Computed values

4H-SiC, defect pair of a fluorine-for-carbon substitution and a silicon monovacancy, 4H polytype, charge -2, spin 1/2, on the hexagonal site of Si and the quasi-cubic site of C, about C1 symmetry, nucleus: C with 3 Si at 1.83 to 1.84 Å, with the most spin | DD-PBE0 on HSE06 geometries | isotropic ¹³C hyperfine coupling a 112 MHz | axial ¹³C hyperfine coupling b (A∥ = a + 2b) 58.3 MHz | net spin on the atom (in its Voronoi cell) 0.653 electrons
h-BN (space group P6₃/mmc), carbon-for-nitrogen substitution, at the measured lattice, charge 0, spin 1/2, about D3h symmetry, nucleus: C with 3 B at 1.51 Å, part of the defect and with the most spin | r²SCAN on HSE06 geometries (remark: in a test radical the isotropic part was over 25% off the all-electron value) | isotropic ¹³C hyperfine coupling a 66.7 MHz | axial ¹³C hyperfine coupling b (A∥ = a + 2b) 54.8 MHz
C (space group Fd-3m), oxygen at a substitutional site, charge +1, spin 1/2, about C3v symmetry, nucleus: C with 4 C at 1.54 to 1.55 Å, 2.52 Å from the atom with the most spin, mean of 6 alike | HSE06 | isotropic ¹³C hyperfine coupling a 10.3 MHz | axial ¹³C hyperfine coupling b (A∥ = a + 2b) 1.37 MHz | net spin on the atom (in its Voronoi cell) 0.009 electrons | net s spin on the atom (in its PAW sphere) 0.002 electrons | net p spin on the atom (in its PAW sphere) 0.005 electrons
baddeleyite-type HfO₂, defect pair of a carbon-for-oxygen substitution and a carbon-for-oxygen substitution, charge -1, spin 1/2, on the O site with 4 Hf at a mean 2.20 Å and the O site with 3 Hf at a mean 2.08 Å, about C1 symmetry, nucleus: C with 1 C at 1.47 Å and 4 Hf at 2.12 to 2.35 Å, part of the defect, 1.47 Å from the atom with the most spin | r²SCAN on HSE06 geometries (remark: in a test radical the isotropic part was over 25% off the all-electron value) | isotropic ¹³C hyperfine coupling a 9.76 MHz | axial ¹³C hyperfine coupling b (A∥ = a + 2b) 16.9 MHz
beta-Si₃N₄, carbon-for-silicon substitution, charge -1, spin 1/2, about C1 symmetry, nucleus: C with 3 N at 1.44 to 1.46 Å, part of the defect and with the most spin | DD-PBE0 on HSE06 geometries (remark: this charge is never the stable one) | isotropic ¹³C hyperfine coupling a 186 MHz | axial ¹³C hyperfine coupling b (A∥ = a + 2b) 77.8 MHz | net spin on the atom (in its Voronoi cell) 0.642 electrons